Calculated properties

formula & space group & system & functional & result \\
\hline
rhombohedral Sb$_2$Te$_3$ & - & sheared by +3.6% between the [11-20] and [1-100] axes & HSE06+D3 & average nearest-neighbor distance ⟨d$_{NN}$⟩ 2.998 Å; smallest first-neighbour distance of tellurium 2.962 Å; d$_{max}$ from Te to its first coordination shell 3.154 Å \\
LaNiBi$_2$ & P4/nmm & cell parameters taken from LaNiSb$_2$ & r2SCAN & average nearest-neighbor distance ⟨d$_{NN}$⟩ 2.890 Å; average distance from the Bi site to the atoms in its nearest-neighbour shell 3.062 Å \\
NdAuIn3 & I4mm & on the lattice of NdCuIn3 & PBEsol & average nearest-neighbor distance ⟨d$_{NN}$⟩ 2.758 Å; average Au-site bond length (5 nearest neighbors) 2.648 Å \\
Ru$_5$Ge & Cmmm & sheared by +3% between the [001] and [100] axes & r2SCAN & average nearest-neighbor distance ⟨d$_{NN}$⟩ 2.596 Å; smallest first-neighbour distance of germanium 2.634 Å; d$_{max}$ from Ge to its first coordination shell 2.781 Å \\
ZrScRu$_7$ & Cm & cell parameters taken from ZrScFe$_7$ & r2SCAN & average nearest-neighbor distance ⟨d$_{NN}$⟩ 2.513 Å; average distance from the Ru site to the atoms in its nearest-neighbour shell 2.646 Å \\
Y$_3$Al$_3$In$_2$N$_8$ & P2/m & cell parameters taken from Y$_3$Sc$_3$In$_2$N$_8$ & HSE06 & average nearest-neighbor distance ⟨d$_{NN}$⟩ 2.128 Å; average Al-site bond length (6 nearest neighbors) 2.329 Å \\
SnIn$_6$Te$_{10}$ & R-3m & cell parameters taken from SnSb$_6$Te$_{10}$ & r2SCAN+D3(BJ) & average nearest-neighbor distance ⟨d$_{NN}$⟩ 2.956 Å; average In-site bond length (6 nearest neighbors) 3.037 Å \\
C$_{20}$H$_{16}$Br$_2$ & P-1 & +1.6% (001) biaxial strain, out-of-plane dimension fixed & HSE06+D3 & average nearest-neighbor distance ⟨d$_{NN}$⟩ 1.180 Å; smallest first-neighbour distance of hydrogen 1.083 Å; d$_{max}$ from H to its first coordination shell 1.087 Å \\
Cu2Te & Cmcm & +2% biaxial strain in the (010) plane, other dimensions held & r2SCAN+D3(BJ) & average nearest-neighbor distance ⟨d$_{NN}$⟩ 2.509 Å; smallest first-neighbour distance of tellurium 2.547 Å; d$_{max}$ from Te to its first coordination shell 2.550 Å \\
CrSeBr & C2/m & cell parameters taken from CrTeBr & r2SCAN+rVV10 & average nearest-neighbor distance ⟨d$_{NN}$⟩ 2.557 Å; average Se-site bond length (3 nearest neighbors) 2.508 Å \\
Hf$_2$LiNi$_3$Al$_2$ & P3m1 & cell parameters taken from Hf$_2$PdNi$_3$Al$_2$ & r2SCAN & average nearest-neighbor distance ⟨d$_{NN}$⟩ 2.501 Å; average Li-site bond length (11 nearest neighbors) 2.694 Å \\
LiMoPO & Pmma & +2.4% (100) biaxial strain, out-of-plane dimension fixed & r2SCAN & average nearest-neighbor distance ⟨d$_{NN}$⟩ 2.081 Å; smallest first-neighbour distance of phosphorus 2.528 Å; d$_{max}$ from P to its first coordination shell 2.712 Å \\
BaSrFe2O6 & P4/mmm & +6.75% shear strain between [001] and [100] & r2SCAN & average nearest-neighbor distance ⟨d$_{NN}$⟩ 2.074 Å; smallest first-neighbour distance of barium 2.710 Å; d$_{max}$ from Ba to its first coordination shell 2.881 Å \\
SbAsTe$_3$ & P2$_1$/m & cell parameters taken from BiAsTe$_3$ & r2SCAN & average nearest-neighbor distance ⟨d$_{NN}$⟩ 2.840 Å; average Sb-site bond length (6 nearest neighbors) 3.125 Å \\
RuIrCuZn & F-43m & cell parameters taken from FeIrCuZn & PBEsol & average nearest-neighbor distance ⟨d$_{NN}$⟩ 2.545 Å; average Ru-site bond length (8 nearest neighbors) 2.545 Å \\
YRu & Pm-3m & -2.25% strain along [111], no Poisson relaxation & r2SCAN & average nearest-neighbor distance ⟨d$_{NN}$⟩ 2.872 Å; smallest first-neighbour distance of yttrium 2.872 Å; d$_{max}$ from Y to its first coordination shell 2.931 Å \\
TiSSe & - & sheet, +2% uniaxial strain in its plane, at right angles to a shortest lattice vector & PBEsol & average nearest-neighbor distance ⟨d$_{NN}$⟩ 2.444 Å; out-of-plane distance between the outermost atoms 2.948 Å; smallest first-neighbour distance of sulfur 2.390 Å; d$_{max}$ from S to its first coordination shell 2.399 Å; in-plane lateral strain -0.442 % \\
RuNiAu5Al & Pmm2 & on the lattice of RuNiCu5Al & r2SCAN & average nearest-neighbor distance ⟨d$_{NN}$⟩ 2.530 Å; average Au-site bond length (12 nearest neighbors) 2.570 Å \\
Cu$_2$ZnVS$_4$ & I-42m & cell parameters taken from Cu$_2$ZnSnS$_4$ & r2SCAN & average nearest-neighbor distance ⟨d$_{NN}$⟩ 2.316 Å; average V-site bond length (4 nearest neighbors) 2.288 Å \\
Rb$_2$Si$_2$Se$_5$ & C2/c & -3.6% (001) biaxial strain, out-of-plane dimension fixed & r2SCAN & average nearest-neighbor distance ⟨d$_{NN}$⟩ 2.477 Å; smallest first-neighbour distance of silicon 2.170 Å; d$_{max}$ from Si to its first coordination shell 2.317 Å \\
Pd$_2$CuSn$_4$ & R-3m & +3% (11-20) biaxial strain, out-of-plane dimension fixed & r2SCAN & average nearest-neighbor distance ⟨d$_{NN}$⟩ 2.735 Å; smallest first-neighbour distance of copper 2.672 Å; d$_{max}$ from Cu to its first coordination shell 2.843 Å \\
YGaO$_3$ & P4mm & cell parameters taken from BiGaO$_3$ & HSE06+D3 & average nearest-neighbor distance ⟨d$_{NN}$⟩ 1.964 Å; average Y-site bond length (4 nearest neighbors) 2.250 Å \\
Zr2V2C3 & R3m & on the lattice of Ta2V2C3 & r2SCAN & average nearest-neighbor distance ⟨d$_{NN}$⟩ 2.081 Å; average distance from the Zr site to the atoms in its nearest-neighbour shell 2.252 Å \\
GdAsO4 & I41/a & on the lattice of GdTaO4 & PBEsol & average nearest-neighbor distance ⟨d$_{NN}$⟩ 1.836 Å; average As-site bond length (4 nearest neighbors) 1.723 Å \\
CrAsSiO & Pmmn & spins 90° spiral & PBEsol & average nearest-neighbor distance ⟨d$_{NN}$⟩ 2.247 Å \\
MgCrF$_5$ & C2/c & 90° spin-spiral state & PBEsol & average nearest-neighbor distance ⟨d$_{NN}$⟩ 1.895 Å \\
LiHSe & Pmc2$_1$ & cell parameters taken from LiHS & PBEsol & average nearest-neighbor distance ⟨d$_{NN}$⟩ 1.817 Å; average distance from the Se site to the atoms in its nearest-neighbour shell 1.490 Å \\
3R-MoS2 & R3m & +4.5% shear strain between [11-20] and [0001] & HSE06+D3 & average nearest-neighbor distance ⟨d$_{NN}$⟩ 2.379 Å; smallest first-neighbour distance of sulfur 2.379 Å; d$_{max}$ from S to its first coordination shell 2.383 Å \\
Zr$_2$N$_2$Te & P-3m1 & +1.5% strain along [11-20], no Poisson relaxation & r2SCAN & average nearest-neighbor distance ⟨d$_{NN}$⟩ 2.349 Å; smallest first-neighbour distance of zirconium 2.157 Å; d$_{max}$ from Zr to its first coordination shell 2.191 Å \\
LaPdMnGe$_2$ & I-4m2 & 120° spin-spiral state & PBEsol & average nearest-neighbor distance ⟨d$_{NN}$⟩ 2.654 Å \\
SnMoS$_4$ & - & 2D slab, under an in-plane biaxial strain of +3.2% & r2SCAN & average nearest-neighbor distance ⟨d$_{NN}$⟩ 2.443 Å; out-of-plane distance between the outermost atoms 3.146 Å; smallest first-neighbour distance of tin 2.626 Å; d$_{max}$ from Sn to its first coordination shell 2.845 Å \\
Y$_2$PdAu$_3$Ga$_4$ & P-4m2 & cell parameters taken from Y$_2$PdCu$_3$Ga$_4$ & r2SCAN & average nearest-neighbor distance ⟨d$_{NN}$⟩ 2.555 Å; average distance from the Au site to the atoms in its nearest-neighbour shell 2.463 Å \\